{"compound": "Ti2FeAl3 intermetallic", "space_group": "#194", "system": "(10-10) face, 13.1 Å film", "method": "DFT (PBEsol)", "E_vac − EF [eV]": 4.0}